Calculated properties

Crystal; Case; Theory; Remark; N 1s binding energy (referenced to the vacuum level of the adsorbate-free surface, calibrated to one measured line) [eV]; ΔEB(N 1s) relative to the substrate line [eV]
bare β-Si3N4(0001); "N atom (bonded to 2 C and Hf, and to Si of the surface; one of 3 alike) of intact adsorbed Hf(NEtMe)4, coverage 0.67 per nm²"; HSE06 ΔSCF on r2SCAN+rVV10 geometries; "its lab check passed, but had no case like this; the surface is metastable, as it has a lower form; partly dissociated, with a bond stretched by over 18%"; 404.60; 1.94